Computed values

trigonal SnTi2Sr2BaO9 [P3m1] / rigid-ion Morse (force field) / bulk modulus B0: 162 GPa
rhombohedral ordered Mg0.375Hg0.125Zn0.5S [R3m] / PET-OMAD-S (machine-learned potential) / bulk modulus B0: 65 GPa
rhombohedral AlInMgO4 [R3m] / MACE-MPA-0 (machine-learned potential) / bulk modulus B0: 154 GPa
orthorhombic ordered PbZr0.5Ti0.5O3 [Amm2] / MACE-MPA-0 (machine-learned potential) / bulk modulus B0: 65 GPa [measured: PbZr0.5Ti0.5O3 (alloy): bulk modulus 76 GPa (ceramic, sample possibly porous)]
TaW3S8 [P-6m2] / GFN1-xTB (tight binding) / bulk modulus B0: 62 GPa
orthorhombic ordered Al0.5Ga0.5Sb [Pmn21] / MACE-MPA-0 (machine-learned potential) / bulk modulus B0: 51 GPa
orthorhombic NiRuGe2 [Pmn21] / GGA-PBEsol / bulk modulus B0: 185 GPa
Cd3Hg3S2Se4 [P3m1] / PET-OMat-S (machine-learned potential) / bulk modulus B0: 45 GPa